DFT results

SnSi3C4 [Pmm2] was studied in DFT (PBEsol), where its average volume per atom equals 11.6 Å³/atom.

Mg10TlCd [C2] was studied in DFT (PBE), where its average volume per atom equals 22.8 Å³/atom.